DFT results

We ran r²SCAN+rVV10 on Y₂SiCl₂ (P-3m1) (at 300 K) and found that its frequency below which phonons contribute 50% of κ_L in 100 nm grains is 82 cm⁻¹ and its frequency below which phonons contribute 90% of κ_L in 100 nm grains is 169 cm⁻¹.
When Li4P2S6 (P-3m1) (at 300 K) is calculated with r2SCAN meta-GGA, the frequency below which phonons contribute 50% of κ_L in 100 nm grains is 68 cm⁻¹ and the frequency below which phonons contribute 90% of κ_L in 100 nm grains is 217 cm⁻¹.
When Ba₂Cu₇(AsO₄)₆ (P-1) (at 300 K) is calculated with r2SCAN meta-GGA, the frequency below which phonons contribute 50% of κ_L in 100 nm grains is 48 cm⁻¹ and the frequency below which phonons contribute 90% of κ_L in 100 nm grains is 175 cm⁻¹.
When FeZr₂S₄ (Cm) (at 600 K) is calculated with r2SCAN meta-GGA, the frequency below which phonons contribute 50% of κ_L in 100 nm grains is 66 cm⁻¹ and the frequency below which phonons contribute 90% of κ_L in 100 nm grains is 114 cm⁻¹.
When Rb₂SnAs₂ (Ibam) (at 300 K) is calculated with r²SCAN+rVV10, the frequency below which phonons contribute 50% of κ_L in 100 nm grains is 35 cm⁻¹ and the frequency below which phonons contribute 90% of κ_L in 100 nm grains is 191 cm⁻¹.
When KAuSe₂ (P4/mbm) (at 300 K) is calculated with r²SCAN+rVV10, the frequency below which phonons contribute 50% of κ_L in 100 nm grains is 58 cm⁻¹ and the frequency below which phonons contribute 90% of κ_L in 100 nm grains is 89 cm⁻¹.
We ran r2SCAN meta-GGA on BaPt(BO₃)₂ (R-3) (at 600 K) and found that its frequency below which phonons contribute 50% of κ_L in 100 nm grains is 67 cm⁻¹ and its frequency below which phonons contribute 90% of κ_L in 100 nm grains is 180 cm⁻¹.
When AgAlSeS (I2₁2₁2₁) (at 300 K) is calculated with r2SCAN meta-GGA, the frequency below which phonons contribute 50% of κ_L in 100 nm grains is 44 cm⁻¹ and the frequency below which phonons contribute 90% of κ_L in 100 nm grains is 359 cm⁻¹.
We ran r2SCAN meta-GGA on Sc₂O₂(SeO₃) (P2₁/c) (at 600 K) and found that its frequency below which phonons contribute 50% of κ_L in 100 nm grains is 65 cm⁻¹ and its frequency below which phonons contribute 90% of κ_L in 100 nm grains is 370 cm⁻¹.
We ran r²SCAN+rVV10 on Sr₃P₄ (Fdd2) (at 300 K) and found that its frequency below which phonons contribute 50% of κ_L in 100 nm grains is 53 cm⁻¹ and its frequency below which phonons contribute 90% of κ_L in 100 nm grains is 114 cm⁻¹.
We ran r2SCAN meta-GGA on BaSrF₄ (P4/mmm) (at 300 K) and found that its frequency below which phonons contribute 50% of κ_L in 100 nm grains is 75 cm⁻¹ and its frequency below which phonons contribute 90% of κ_L in 100 nm grains is 207 cm⁻¹.
We ran r2SCAN meta-GGA on norbergite (Mg₃SiO₄F₂) (at 300 K) and found that its frequency below which phonons contribute 50% of κ_L in 100 nm grains is 114 cm⁻¹ and its frequency below which phonons contribute 90% of κ_L in 100 nm grains is 246 cm⁻¹.
When Mg₂MnWO₆ (R3) (at 300 K) is calculated with r²SCAN+U, the frequency below which phonons contribute 50% of κ_L in 100 nm grains is 79 cm⁻¹ and the frequency below which phonons contribute 90% of κ_L in 100 nm grains is 181 cm⁻¹.
When BiSc₂IrO₈ (Cmmm) (at 600 K) is calculated with r2SCAN meta-GGA, the frequency below which phonons contribute 50% of κ_L in 100 nm grains is 94 cm⁻¹ and the frequency below which phonons contribute 90% of κ_L in 100 nm grains is 257 cm⁻¹.
When NiTiTeO6 (P-31c) (at 300 K) is calculated with r²SCAN+U, the frequency below which phonons contribute 50% of κ_L in 100 nm grains is 96 cm⁻¹ and the frequency below which phonons contribute 90% of κ_L in 100 nm grains is 271 cm⁻¹.
When BaSrTa2O7 (Immm) (at 600 K) is calculated with r2SCAN meta-GGA, the frequency below which phonons contribute 50% of κ_L in 100 nm grains is 103 cm⁻¹ and the frequency below which phonons contribute 90% of κ_L in 100 nm grains is 360 cm⁻¹.